{"formula": "CaNiAs2O7", "sg": "P-1", "case": "temperature: 300", "xc": "Boltzmann equation in the hybrid HSE06", "remark": "without scattering by spins", "HSE06 lattice thermal conductivity κ_lat at 300 K, averaged over x, y and z [W/m·K]": 1.76, "smallest principal value of the HSE06 BTE lattice thermal conductivity tensor at 300 K [W/m·K]": 1.47, "ratio of κ_L along the most conductive direction to that along the least conductive at 300 K (Boltzmann transport, HSE06)": 1.42}
{"formula": "CaY2Te4", "sg": "C2/m", "case": "temperature: 300", "xc": "Boltzmann equation in the hybrid HSE06", "HSE06 lattice thermal conductivity κ_lat at 300 K, averaged over x, y and z [W/m·K]": 2.66, "smallest principal value of the HSE06 BTE lattice thermal conductivity tensor at 300 K [W/m·K]": 1.64, "ratio of κ_L along the most conductive direction to that along the least conductive at 300 K (Boltzmann transport, HSE06)": 2.32, "average phonon broadening relative to mode frequency at 300 K from the BTE with the HSE06 hybrid functional [%]": 1.45, "proportion of lattice thermal conductivity due to interband phonon tunnelling at 300 K (Boltzmann transport, HSE06) [%]": 3.24}
{"formula": "Na2ZnPtO4", "sg": "P2/c", "case": "temperature: 300", "xc": "Boltzmann equation in the hybrid HSE06", "HSE06 lattice thermal conductivity κ_lat at 300 K, averaged over x, y and z [W/m·K]": 6.3, "smallest principal value of the HSE06 BTE lattice thermal conductivity tensor at 300 K [W/m·K]": 4.22, "ratio of κ_L along the most conductive direction to that along the least conductive at 300 K (Boltzmann transport, HSE06)": 2.20, "average phonon broadening relative to mode frequency at 300 K from the BTE with the HSE06 hybrid functional [%]": 2.05}
{"formula": "ZnBeO2", "sg": "Pna21", "case": "temperature: 300", "xc": "Boltzmann equation in the hybrid HSE06", "HSE06 lattice thermal conductivity κ_lat at 300 K, averaged over x, y and z [W/m·K]": 22.7, "smallest principal value of the HSE06 BTE lattice thermal conductivity tensor at 300 K [W/m·K]": 20.35, "ratio of κ_L along the most conductive direction to that along the least conductive at 300 K (Boltzmann transport, HSE06)": 1.18, "average phonon broadening relative to mode frequency at 300 K from the BTE with the HSE06 hybrid functional [%]": 0.90, "proportion of lattice thermal conductivity due to interband phonon tunnelling at 300 K (Boltzmann transport, HSE06) [%]": 2.00}